Relaxed structures from a DFT study of a free-standing 4.12 nm thick (001) film of NbAs (I41md); 28 atomic layers, unlike faces with the top one Nb-terminated

They can include metastable forms, forms that only their symmetry keeps from distorting, and reference structures, such as a clean host or a free molecule. Many lattices were held, and may come from another functional.

A film (14 As and 14 Nb atoms), relaxed in PBEsol:
28
Lattice="3.4692 0 0 0 3.4692 0 0 0 54.3" pbc="T T F"
As 1.735 0 7.875
Nb 0 1.735 8.828
As 1.735 1.735 10.784
Nb 0 0 11.734
As 0 1.735 13.685
Nb 1.735 0 14.622
As 0 0 16.576
Nb 1.735 1.735 17.512
As 1.735 0 19.467
Nb 0 1.735 20.402
As 1.735 1.735 22.357
Nb 0 0 23.292
As 0 1.735 25.246
Nb 1.735 0 26.18
As 0 0 28.135
Nb 1.735 1.735 29.07
As 1.735 0 31.024
Nb 0 1.735 31.958
As 1.735 1.735 33.912
Nb 0 0 34.847
As 0 1.735 36.801
Nb 1.735 0 37.735
As 0 0 39.689
Nb 1.735 1.735 40.622
As 1.735 0 42.576
Nb 0 1.735 43.515
As 1.735 1.735 45.496
Nb 0 0 46.259

A film (14 As and 14 Nb atoms), relaxed in r2SCAN:
28
Lattice="3.4692 0 0 0 3.4692 0 0 0 54.3" pbc="T T F"
As 1.735 0 7.517
Nb 0 1.735 8.517
As 1.735 1.735 10.495
Nb 0 0 11.482
As 0 1.735 13.454
Nb 1.735 0 14.425
As 0 0 16.4
Nb 1.735 1.735 17.366
As 1.735 0 19.34
Nb 0 1.735 20.304
As 1.735 1.735 22.277
Nb 0 0 23.24
As 0 1.735 25.213
Nb 1.735 0 26.176
As 0 0 28.147
Nb 1.735 1.735 29.11
As 1.735 0 31.082
Nb 0 1.735 32.044
As 1.735 1.735 34.017
Nb 0 0 34.98
As 0 1.735 36.953
Nb 1.735 0 37.917
As 0 0 39.889
Nb 1.735 1.735 40.855
As 1.735 0 42.826
Nb 0 1.735 43.799
As 1.735 1.735 45.801
Nb 0 0 46.573

A film (14 As and 14 Nb atoms, net moment 1.6 μB), relaxed in r2SCAN:
28
Lattice="3.4692 0 0 0 3.4692 0 0 0 54.3" pbc="T T F"
As 1.735 0 7.486
Nb 0 1.735 8.486
As 1.735 1.735 10.465
Nb 0 0 11.453
As 0 1.735 13.426
Nb 1.735 0 14.4
As 0 0 16.376
Nb 1.735 1.735 17.345
As 1.735 0 19.322
Nb 0 1.735 20.289
As 1.735 1.735 22.265
Nb 0 0 23.232
As 0 1.735 25.207
Nb 1.735 0 26.172
As 0 0 28.147
Nb 1.735 1.735 29.112
As 1.735 0 31.086
Nb 0 1.735 32.051
As 1.735 1.735 34.026
Nb 0 0 34.992
As 0 1.735 36.968
Nb 1.735 0 37.935
As 0 0 39.912
Nb 1.735 1.735 40.881
As 1.735 0 42.859
Nb 0 1.735 43.841
As 1.735 1.735 45.853
Nb 0 0 46.614
